First-principles data

r²SCAN predicts that amorphous 48.1Al2O3·40ZrO2·11.9HfO2 (remark: a learned potential made the glass) has a DC dielectric constant of 14.1.